First-principles data

Task: estimate the SevenNet-l3i5 (machine-learned potential) result for tetragonal Sc3Au2Zn intermetallic (space group P4/mmm).
Answer: K_0 93 GPa